Calculated properties

Formula & Symmetry & System & Functional & Remark & Result \\
\hline
CaNiZnP2 & I-4m2 & (100) surface plane, film thickness 5.8 Å & DFT-PBEsol & - & ⟨dNN⟩ 2.411 angstrom; height difference between the highest and lowest nuclei in the film 4.580 angstrom; shortest interatomic distance 2.226 angstrom \\
SrHfTaNbO8 & Cm & - & SevenNet-0+D3(BJ) (machine-learned potential) & - & polycrystalline shear modulus in the Voigt-Reuss-Hill approximation 30.88 GPa; modulus of elasticity (Hill average) 80.99 GPa; ω_max(Γ) of the simulation cell 879.8 cm⁻¹; Poisson's ratio (Hill) 0.311; isotropic aggregate VP 4.150 km s⁻¹; isotropic aggregate VS 2.172 km s⁻¹ \\
In4Te2SeS & - & 2D form & DFT-HSE06 & - & calculated band gap Eg 1.96 eV \\
VNbO4 & I-4m2 & - & DFT-PBEsol & - & unit cell dimension a 3.857 angstrom; c-axis length 9.646 angstrom; density 4.811 g/cc; ⟨dNN⟩ 1.969 angstrom; shortest interatomic distance 1.967 angstrom \\
Fe2SeTe & P4mm & - & rev-vdW-DF2 & - & magnetic moment 0.87 μB/atom \\
GST-124 & R3m & 2D form, 2 layers thick & DFT (LDA) & - & cleavage energy 0.38 J/m² \\
TaMoS2Se2 & P-6m2 & neutral antisite Se on the Ta sublattice, pure-element reservoirs, 24-atom supercell & PBE+D3(BJ) & - & formation enthalpy 4.79 eV \\
In2AlGaO6 & R3 & - & DFT-PBEsol & - & average volume per atom 10.9 A^3/atom \\
In2Al2As3Sb & R3m & Sn substituting for Sb, 1 in 4 & DFT-PBEsol & doubtful: the moment doesn't fit the electron count, so bands are partly filled on this k-mesh & net magnetic moment of the simulation cell (spin only) 0.633 μ_B; maximum site-projected spin moment 0.114 μ_B \\
CuZnS2 & P3m1 & - & DFT-PBEsol & - & lowest zone-center optical phonon frequency (negative if imaginary) 70.42 cm⁻¹ \\
PdTa2S5Se & Cm & 2D form, layer number N = 1 & DFT (LDA) & - & cleavage energy 0.37 J/m² \\
AgIn & P-6m2 & (11-20) surface, 7.9 Å film & DFT (LDA) & - & calculated band gap Eg 0.00 eV \\
Zn4Se3O & P-43m & - & PET-MAD-S 1.6 (machine-learned potential) & - & average volume per atom 19.5 A^3/atom \\
ScAlTaNbO8 & P2 & - & DFT-PBEsol & - & average volume per atom 10.7 A^3/atom \\
HfZrBr8 & P2 & - & rev-vdW-DF2 & - & calculated band gap Eg 2.72 eV \\
CaLa5 & C2/m & - & PET-OMat-S (machine-learned potential) & - & average volume per atom 38.0 A^3/atom \\
NbMo & Cmmm & (010) surface plane, film thickness 13.6 Å & DFT (LDA) & - & calculated band gap Eg 0.00 eV \\
PtNiSi & F-43m & (110) surface plane, film thickness 7.7 Å & DFT-PBEsol & - & surface energy per unit area 1.77 J/m² \\
NbReS3Te & P3m1 & - & PBE+D3(BJ) & doubtful: the average over energy may be far from the value at the Fermi level itself, and can even change the other way & electronic density of states near the Fermi level (within about 0.4 eV) 0.630 states/eV per atom \\
LaYSi & I4/mmm & (100) surface plane, film thickness 8.9 Å & DFT-PBEsol & - & ⟨dNN⟩ 2.980 angstrom; height difference between the highest and lowest nuclei in the film 7.707 angstrom; shortest interatomic distance 2.845 angstrom \\
HfZr5CN5 & Cm & - & DFT-PBEsol & - & ΔEf -1.83 eV per atom \\
CoPdGeSi & P21 & (001) surface plane, film thickness 14.1 Å & DFT-PBEsol & - & ⟨dNN⟩ 2.356 angstrom; height difference between the highest and lowest nuclei in the film 13.37 angstrom; shortest interatomic distance 2.286 angstrom \\
Ge2Se3S & P1 & - & DFT-PBE & - & average volume per atom 33.0 A^3/atom \\
Cd3Zn3Se2Te4 & P3m1 & - & DFT-PBEsol & - & calculated largest energy gap near the Fermi level 0.221 eV; calculated E_LUMO − E_HOMO 0.221 eV \\
WMo & Cmme & (110) surface, 9.0 Å film & PBE+rVV10L & doubtful: it includes the strain energy of another functional's geometry & surface energy per unit area 3.59 J/m² \\
cobalt tetraboride & Pnnm & (010) surface plane, film thickness 10.6 Å & DFT-PBE & - & WF 5.47 eV \\
TbYAl8 & Imm2 & - & DFT-r2SCAN & - & average volume per atom 18.8 A^3/atom \\
W3Ti2SiC6 & P-62m & - & DFT-PBEsol & doubtful: the cell and its end members may not have kept one structure & formation energy referenced to the P3m1 phases of WSiC2 and WTiC2 35.66 meV/atom \\
anti-NiAs-type rhodium monoboride & - & (10-10) surface plane, film thickness 5.8 Å & DFT-PBE & doubtful & electronic density of states near the Fermi level (within about 0.2 eV) 0.219 states/eV per atom \\
cubic Laves phase HfZn2 & - & substitutional Nb impurity at the Hf site, 1 of 8 replaced & BLYP & doubtful: it includes the strain energy of another functional's geometry & ΔE_sub 0.26 eV \\
MgZnSe2 & R-3m & neutral Mg vacancy, 28-atom cell, from the pure elements & MACE-MPA-0 (machine-learned potential) & - & formation enthalpy 3.02 eV \\
YAlO3 & R-3c & (11-20) surface, 7.9 Å film & DFT-r2SCAN & - & calculated Eg (direct) 4.631 eV \\